We ran HSE06 on RbK₃Au₂As₂ (Pm) and found that its calculated electronic band gap is 1.6 eV.
We ran r²SCAN on Mn₂Rh (Cmcm) and found that its ε2^inter(0.5 eV) is 26, its ε2^inter(0.75 eV) is 29, its ε2^inter(1 eV) is 30, its ε2^inter(1.25 eV) is 30, its ε2^inter(1.5 eV) is 37 and its ε2^inter(2 eV) is 36.
We ran r2SCAN+U+rVV10 on Rb₂Cu₃PaCl₁₂ (C2/m) and found that its density of states at the Fermi level is 0.074 per eV per atom.
We ran r2SCAN+rVV10 on NbSbF10 (P-1) and found that its avg. Bader vol. (Nb) is 8.9 Å^3, its avg. Bader vol. (Sb) is 8.2 Å^3 and its avg. Bader vol. (F) is 14.6 Å^3.